Computed values

## RbZnAs [P4/nmm]
DFT-PBEsol results
elastic constant C44: 12.09 GPa
Poisson's ratio (Hill average): 0.224
longitudinal speed of sound in a polycrystal: 3.064 km/s
transverse speed of sound in a polycrystal: 1.827 km/s
elastic Debye temperature: 204.8 K

## CaCuAgIn [F-43m]
DFT-PBEsol results
elastic constant C44: 21.79 GPa
Poisson's ratio (Hill average): 0.372
longitudinal speed of sound in a polycrystal: 3.660 km/s
transverse speed of sound in a polycrystal: 1.651 km/s
elastic Debye temperature: 206.4 K

## NbIrGa [P-62m]
PET-OMat-S (machine-learned potential) results
elastic constant C44: 80.31 GPa
Poisson's ratio (Hill average): 0.307
longitudinal speed of sound in a polycrystal: 5.035 km/s
transverse speed of sound in a polycrystal: 2.657 km/s
elastic Debye temperature: 352.3 K

## Fe5Al4Si [P4/mmm]
PET-OMat-S (machine-learned potential) results
elastic constant C44: 133.8 GPa
Poisson's ratio (Hill average): 0.273
longitudinal speed of sound in a polycrystal: 7.114 km/s
transverse speed of sound in a polycrystal: 3.977 km/s
elastic Debye temperature: 582.8 K

## Ni4MnGe3 [Im-3m]
DFT-PBEsol results
remark: not the ground state
elastic constant C44: 73.22 GPa
largest spin moment on one atom: 3.337 μB
Poisson's ratio (Hill average): 0.401

## CdO [P42/mnm]
PET-OMAD-S (machine-learned potential) results
elastic constant C44: 14.11 GPa
Poisson's ratio (Hill average): 0.420

## Zr3In2Al [P4/mmm]
PET-OMat-S (machine-learned potential) results
elastic constant C44: 74.92 GPa
Poisson's ratio (Hill average): 0.290
longitudinal speed of sound in a polycrystal: 4.749 km/s
transverse speed of sound in a polycrystal: 2.583 km/s
elastic Debye temperature: 309.8 K

## KAgSnF6 [P312]
SevenNet-0+D3(BJ) (machine-learned potential) results
elastic constant C44: 11.16 GPa
Poisson's ratio (Hill average): 0.356
longitudinal speed of sound in a polycrystal: 2.948 km/s
transverse speed of sound in a polycrystal: 1.392 km/s
elastic Debye temperature: 177.3 K

## MgSnN2 [I-42d]
PET-OMat-S (machine-learned potential) results
elastic constant C44: 93.35 GPa
Poisson's ratio (Hill average): 0.274
longitudinal speed of sound in a polycrystal: 6.398 km/s
transverse speed of sound in a polycrystal: 3.568 km/s
elastic Debye temperature: 486.4 K

## LiZr3 [P6_3/mmc]
PET-OMAD-S (machine-learned potential) results
elastic constant C44: 26.50 GPa
Poisson's ratio (Hill average): 0.318
longitudinal speed of sound in a polycrystal: 4.416 km/s
transverse speed of sound in a polycrystal: 2.281 km/s
elastic Debye temperature: 278.6 K

## BaSr2CaPd [P4/mmm]
MACE-MPA-0 (machine-learned potential) results
elastic constant C44: 9.07 GPa
Poisson's ratio (Hill average): 0.286
longitudinal speed of sound in a polycrystal: 3.061 km/s
transverse speed of sound in a polycrystal: 1.674 km/s
elastic Debye temperature: 157.0 K

## Zr2MoAu [P4/mmm]
PET-MAD-S 1.6 (machine-learned potential) results
elastic constant C44: 47.65 GPa
Poisson's ratio (Hill average): 0.329
longitudinal speed of sound in a polycrystal: 4.209 km/s
transverse speed of sound in a polycrystal: 2.124 km/s
elastic Debye temperature: 264.2 K

## Zr3Ga [P6_3/mmc]
PET-OMat-S (machine-learned potential) results
elastic constant C44: 56.46 GPa
Poisson's ratio (Hill average): 0.297
longitudinal speed of sound in a polycrystal: 4.826 km/s
transverse speed of sound in a polycrystal: 2.594 km/s
elastic Debye temperature: 313.6 K

## AgCuHgSnSe4 [I-4]
DFT-PBEsol results
elastic constant C44: 24.60 GPa
Poisson's ratio (Hill average): 0.368
longitudinal speed of sound in a polycrystal: 3.513 km/s
transverse speed of sound in a polycrystal: 1.607 km/s
elastic Debye temperature: 182.8 K

## RhCu4 [I4/m]
MACE-MPA-0 (machine-learned potential) results
elastic constant C44: 81.93 GPa
Poisson's ratio (Hill average): 0.347
longitudinal speed of sound in a polycrystal: 4.833 km/s
transverse speed of sound in a polycrystal: 2.337 km/s
elastic Debye temperature: 336.8 K

## TiPtZn [P4/nmm]
PET-MAD-S 1.6 (machine-learned potential) results
elastic constant C44: 46.32 GPa
Poisson's ratio (Hill average): 0.370

## InBiTe2 [R3m]
PET-OMAD-S (machine-learned potential) results
elastic constant C44: 22.25 GPa
Poisson's ratio (Hill average): 0.322
longitudinal speed of sound in a polycrystal: 2.447 km/s
transverse speed of sound in a polycrystal: 1.254 km/s
elastic Debye temperature: 130.7 K

## LaAu4 [I4/mmm]
PET-OMat-S (machine-learned potential) results
elastic constant C44: 9.51 GPa
Poisson's ratio (Hill average): 0.434
longitudinal speed of sound in a polycrystal: 2.850 km/s
transverse speed of sound in a polycrystal: 0.975 km/s
elastic Debye temperature: 117.6 K

## Mg2MnHgTe4 [P3m1]
SevenNet-0+D3(BJ) (machine-learned potential) results
remark: not the ground state
elastic constant C44: 6.29 GPa
Poisson's ratio (Hill average): 0.414
longitudinal speed of sound in a polycrystal: 2.993 km/s
transverse speed of sound in a polycrystal: 1.145 km/s
elastic Debye temperature: 120.6 K

## Cd2Zn2SeTe3 [P3m1]
PET-OMat-S (machine-learned potential) results
elastic constant C44: 15.46 GPa
Poisson's ratio (Hill average): 0.314
longitudinal speed of sound in a polycrystal: 3.353 km/s
transverse speed of sound in a polycrystal: 1.746 km/s
elastic Debye temperature: 184.4 K

## Cd2HgZn2Se5 [R3m]
DFT-PBEsol results
elastic constant C44: 15.80 GPa
Poisson's ratio (Hill average): 0.350
longitudinal speed of sound in a polycrystal: 3.609 km/s
transverse speed of sound in a polycrystal: 1.731 km/s
elastic Debye temperature: 195.9 K

## La4Ga2Al [R-3m]
SevenNet-0 (machine-learned potential) results
elastic constant C44: 8.02 GPa
Poisson's ratio (Hill average): 0.407
longitudinal speed of sound in a polycrystal: 2.880 km/s
transverse speed of sound in a polycrystal: 1.138 km/s
elastic Debye temperature: 122.9 K

## MgLuScIn [F-43m]
SG4 results
elastic constant C44: 66.39 GPa
Poisson's ratio (Hill average): 0.281

## Hf4PbGe [I422]
MACE-MPA-0 (machine-learned potential) results
elastic constant C44: 65.08 GPa
Poisson's ratio (Hill average): 0.292
longitudinal speed of sound in a polycrystal: 3.886 km/s
transverse speed of sound in a polycrystal: 2.108 km/s
elastic Debye temperature: 253.0 K

## CaScSb [I4/mmm]
PET-OMAD-S (machine-learned potential) results
elastic constant C44: 27.60 GPa
Poisson's ratio (Hill average): 0.246
longitudinal speed of sound in a polycrystal: 4.517 km/s
transverse speed of sound in a polycrystal: 2.621 km/s
elastic Debye temperature: 290.7 K

## zircon-type LuVO4
DFT-PBEsol results
elastic constant C44: 46.49 GPa
highest zone-centre vibration of the computed cell: 905.5 cm⁻¹
Poisson's ratio (Hill average): 0.334
longitudinal speed of sound in a polycrystal: 5.907 km/s
transverse speed of sound in a polycrystal: 2.946 km/s
elastic Debye temperature: 421.9 K

## ThSiO4 [I4_1/amd]
DFT-PBEsol results
elastic constant C44: 60.78 GPa
Poisson's ratio (Hill average): 0.348
longitudinal speed of sound in a polycrystal: 6.186 km/s
transverse speed of sound in a polycrystal: 2.988 km/s
elastic Debye temperature: 421.2 K

## Mg3Au2Ag [P4/mmm]
SevenNet-l3i5 (machine-learned potential) results
elastic constant C44: 22.05 GPa
Poisson's ratio (Hill average): 0.435
longitudinal speed of sound in a polycrystal: 3.216 km/s
transverse speed of sound in a polycrystal: 1.092 km/s
elastic Debye temperature: 140.5 K

## CaInMnF6 [P312]
SevenNet-l3i5 (machine-learned potential) results
remark: doubtful: it relaxed to a cell whose proportions differ from the given one's by over 8%
elastic constant C44: 25.76 GPa
Poisson's ratio (Hill average): 0.331
longitudinal speed of sound in a polycrystal: 4.548 km/s
transverse speed of sound in a polycrystal: 2.286 km/s
elastic Debye temperature: 303.6 K

## Hg2Zn3S2Se3 [R3m]
PET-OMAD-S (machine-learned potential) results
elastic constant C44: 19.40 GPa
Poisson's ratio (Hill average): 0.341
longitudinal speed of sound in a polycrystal: 3.733 km/s
transverse speed of sound in a polycrystal: 1.835 km/s
elastic Debye temperature: 214.3 K

## TaW2VP4 [P-6m2]
PET-OMat-S (machine-learned potential) results
elastic constant C44: 184.2 GPa
Poisson's ratio (Hill average): 0.228
longitudinal speed of sound in a polycrystal: 6.095 km/s
transverse speed of sound in a polycrystal: 3.620 km/s
elastic Debye temperature: 488.3 K

## Mg4AuCu3 [P4/mmm]
PET-MAD-S 1.6 (machine-learned potential) results
elastic constant C44: 62.92 GPa
Poisson's ratio (Hill average): 0.322
longitudinal speed of sound in a polycrystal: 4.277 km/s
transverse speed of sound in a polycrystal: 2.190 km/s
elastic Debye temperature: 291.2 K